[r2SCAN+U] Ba3Cr4(AsP3O12)(PO4)5 (P1) (remark: the magnetic order is undecided): magnetic moment = 0.19 μB/atom